Calculated properties

When ordered ZnSe0.25S0.75 (P-43m) is calculated with r2SCAN (remark: doubtful: two programs disagree under PBEsol), the long-wavelength refractive index (mean over directions) is 2.381.

We ran SevenNet-0 (machine-learned potential) on VK2CS (P-6m2) (remark: without LO-TO splitting) and found that its highest zone-center phonon frequency is 509 cm⁻¹.

When L12 Pd3Sn (Pm-3m) is calculated with PET-OMAD-S (machine-learned potential), the lowest optical phonon at the zone centre (negative if imaginary) is 114.0 cm⁻¹.

We ran MACE-MPA-0+D3(BJ) (machine-learned potential) on LuLaSe3 (P21/m) (remark: doubtful: it relaxed to a cell whose proportions differ from the given one's by over 8%) and found that its volume is 28 Å³ per atom.